| crystal | symmetry | functional | result |
|---|---|---|---|
| tetragonal MgZrPt6 | P4/mmm, #123 | DFT-r2SCAN | plasma frequency 4.45 eV; rms Fermi velocity 4.12 ×10⁵ m/s; resistivity times mean free path 11.6 ×10⁻¹⁶ Ω m²; lowest plasma frequency 3.91 eV; highest plasma frequency 4.69 eV; resistivity times mean free path along best axis 10.7 ×10⁻¹⁶ Ω m² |
| orthorhombic MgPtSe2 | Immm, #71 | r²SCAN+rVV10 | plasma frequency 0.80 eV; rms Fermi velocity 3.07 ×10⁵ m/s; resistivity times mean free path 255 ×10⁻¹⁶ Ω m²; lowest plasma frequency 0.45 eV; highest plasma frequency 0.93 eV; resistivity times mean free path along best axis 199 ×10⁻¹⁶ Ω m² |
| cubic Li2RhIn | F-43m, #216 | DFT-r2SCAN | plasma frequency 6.25 eV; rms Fermi velocity 8.30 ×10⁵ m/s; resistivity times mean free path 10.6 ×10⁻¹⁶ Ω m² |
| hexagonal LaCo4B | P6/mmm, #191 | DFT-r2SCAN | plasma frequency 3.04 eV; rms Fermi velocity 2.91 ×10⁵ m/s; resistivity times mean free path 18.5 ×10⁻¹⁶ Ω m²; lowest plasma frequency 2.55 eV; highest plasma frequency 3.83 eV; resistivity times mean free path along best axis 15.4 ×10⁻¹⁶ Ω m² |
| hexagonal SrLa2Au6 | P6/mmm, #191 | DFT-r2SCAN | plasma frequency 4.47 eV; rms Fermi velocity 5.56 ×10⁵ m/s; resistivity times mean free path 15.0 ×10⁻¹⁶ Ω m²; lowest plasma frequency 3.53 eV; highest plasma frequency 4.87 eV; resistivity times mean free path along best axis 13.3 ×10⁻¹⁶ Ω m² |
| Cr2N | P2/c | DFT-r2SCAN | plasma frequency 1.07 eV; rms Fermi velocity 2.24 ×10⁵ m/s; resistivity times mean free path 102 ×10⁻¹⁶ Ω m²; lowest plasma frequency 0.59 eV; highest plasma frequency 1.34 eV; resistivity times mean free path along best axis 72.9 ×10⁻¹⁶ Ω m² |
| tetragonal ScRh5In4 | P4/mmm, #123 | DFT-r2SCAN | plasma frequency 3.69 eV; rms Fermi velocity 3.81 ×10⁵ m/s; resistivity times mean free path 17.1 ×10⁻¹⁶ Ω m²; lowest plasma frequency 2.90 eV; highest plasma frequency 4.03 eV; resistivity times mean free path along best axis 13.3 ×10⁻¹⁶ Ω m² |
| monoclinic Mn2P3 | C2/m, #12 | DFT-r2SCAN | plasma frequency 1.03 eV; rms Fermi velocity 1.65 ×10⁵ m/s; resistivity times mean free path 86.4 ×10⁻¹⁶ Ω m²; lowest plasma frequency 0.89 eV; highest plasma frequency 1.15 eV; resistivity times mean free path along best axis 69.2 ×10⁻¹⁶ Ω m² |
| orthorhombic ScPtAl | Pnma, #62 | DFT-r2SCAN | plasma frequency 3.73 eV; rms Fermi velocity 4.62 ×10⁵ m/s; resistivity times mean free path 17.8 ×10⁻¹⁶ Ω m²; lowest plasma frequency 2.84 eV; highest plasma frequency 4.21 eV; resistivity times mean free path along best axis 14.9 ×10⁻¹⁶ Ω m² |
| orthorhombic MnFeCoGa | Pmmm, #47 | DFT-r2SCAN | plasma frequency 4.12 eV; rms Fermi velocity 4.04 ×10⁵ m/s; resistivity times mean free path 13.1 ×10⁻¹⁶ Ω m²; lowest plasma frequency 3.56 eV; highest plasma frequency 4.64 eV; resistivity times mean free path along best axis 10.1 ×10⁻¹⁶ Ω m² |
| monoclinic Ti3Ni2Rh2 | C2/m, #12 | DFT-r2SCAN | plasma frequency 2.80 eV; rms Fermi velocity 2.38 ×10⁵ m/s; resistivity times mean free path 16.3 ×10⁻¹⁶ Ω m²; lowest plasma frequency 2.46 eV; highest plasma frequency 3.21 eV; resistivity times mean free path along best axis 12.9 ×10⁻¹⁶ Ω m² |
| monoclinic BaAg2Bi2O6 | C2/m, #12 | DFT-r2SCAN | plasma frequency 0.64 eV; rms Fermi velocity 2.95 ×10⁵ m/s; resistivity times mean free path 369 ×10⁻¹⁶ Ω m²; lowest plasma frequency 0.28 eV; highest plasma frequency 0.87 eV; resistivity times mean free path along best axis 210 ×10⁻¹⁶ Ω m² |
| monoclinic Ba2GaSi | P21/m, #11 | DFT-r2SCAN | plasma frequency 1.83 eV; rms Fermi velocity 2.93 ×10⁵ m/s; resistivity times mean free path 49.0 ×10⁻¹⁶ Ω m²; lowest plasma frequency 0.80 eV; highest plasma frequency 2.38 eV; resistivity times mean free path along best axis 30.2 ×10⁻¹⁶ Ω m² |
| trigonal KCoTc2O8 | P-3, #147 | r²SCAN+U | plasma frequency 0.83 eV; rms Fermi velocity 0.99 ×10⁵ m/s; resistivity times mean free path 75.6 ×10⁻¹⁶ Ω m²; lowest plasma frequency 0.67 eV; highest plasma frequency 0.90 eV; resistivity times mean free path along best axis 67.3 ×10⁻¹⁶ Ω m² |
| tetragonal Y3CoRu2 | P4/mmm, #123 | DFT-r2SCAN | plasma frequency 4.15 eV; rms Fermi velocity 5.17 ×10⁵ m/s; resistivity times mean free path 16.2 ×10⁻¹⁶ Ω m²; lowest plasma frequency 1.81 eV; highest plasma frequency 4.92 eV; resistivity times mean free path along best axis 12.0 ×10⁻¹⁶ Ω m² |
| tetragonal TiTa4Nb5 | P4/mmm, #123 | DFT-r2SCAN | plasma frequency 5.92 eV; rms Fermi velocity 4.22 ×10⁵ m/s; resistivity times mean free path 6.42 ×10⁻¹⁶ Ω m²; lowest plasma frequency 4.38 eV; highest plasma frequency 6.55 eV; resistivity times mean free path along best axis 5.22 ×10⁻¹⁶ Ω m² |
| hexagonal Hf4AlC2N | P63/mmc, #194 | DFT-r2SCAN | plasma frequency 3.75 eV; rms Fermi velocity 4.59 ×10⁵ m/s; resistivity times mean free path 16.6 ×10⁻¹⁶ Ω m²; lowest plasma frequency 3.14 eV; highest plasma frequency 4.02 eV; resistivity times mean free path along best axis 14.3 ×10⁻¹⁶ Ω m² |
| orthorhombic DyIrSi | Pnma, #62 | DFT-r2SCAN | plasma frequency 2.80 eV; rms Fermi velocity 4.01 ×10⁵ m/s; resistivity times mean free path 26.5 ×10⁻¹⁶ Ω m²; lowest plasma frequency 2.34 eV; highest plasma frequency 3.20 eV; resistivity times mean free path along best axis 19.9 ×10⁻¹⁶ Ω m² |
| tetragonal V4CoIr3 | I4/mmm, #139 | DFT-r2SCAN | plasma frequency 3.73 eV; rms Fermi velocity 2.98 ×10⁵ m/s; resistivity times mean free path 11.3 ×10⁻¹⁶ Ω m²; lowest plasma frequency 3.09 eV; highest plasma frequency 4.02 eV; resistivity times mean free path along best axis 9.55 ×10⁻¹⁶ Ω m² |
| monoclinic La2C2S | C2/c, #15 | DFT-r2SCAN | plasma frequency 2.61 eV; rms Fermi velocity 4.36 ×10⁵ m/s; resistivity times mean free path 34.6 ×10⁻¹⁶ Ω m²; lowest plasma frequency 1.43 eV; highest plasma frequency 3.42 eV; resistivity times mean free path along best axis 22.2 ×10⁻¹⁶ Ω m² |
| rhombohedral Sc4MgZnGa2 | R-3m, #166 | DFT-r2SCAN | plasma frequency 2.65 eV; rms Fermi velocity 2.84 ×10⁵ m/s; resistivity times mean free path 22.5 ×10⁻¹⁶ Ω m²; lowest plasma frequency 2.55 eV; highest plasma frequency 2.83 eV; resistivity times mean free path along best axis 20.9 ×10⁻¹⁶ Ω m² |
| BaMgPd | Pnma | DFT-r2SCAN | plasma frequency 3.14 eV; rms Fermi velocity 5.00 ×10⁵ m/s; resistivity times mean free path 26.6 ×10⁻¹⁶ Ω m²; lowest plasma frequency 2.84 eV; highest plasma frequency 3.45 eV; resistivity times mean free path along best axis 22.0 ×10⁻¹⁶ Ω m² |
| Ni2ZnAl2 | P4/mbm | DFT-r2SCAN | plasma frequency 4.89 eV; rms Fermi velocity 7.34 ×10⁵ m/s; resistivity times mean free path 15.8 ×10⁻¹⁶ Ω m²; lowest plasma frequency 4.83 eV; highest plasma frequency 5.02 eV; resistivity times mean free path along best axis 13.3 ×10⁻¹⁶ Ω m² |
| orthorhombic TiNbP | Pnma, #62 | DFT-r2SCAN | plasma frequency 3.18 eV; rms Fermi velocity 3.62 ×10⁵ m/s; resistivity times mean free path 18.7 ×10⁻¹⁶ Ω m²; lowest plasma frequency 2.86 eV; highest plasma frequency 3.35 eV; resistivity times mean free path along best axis 17.2 ×10⁻¹⁶ Ω m² |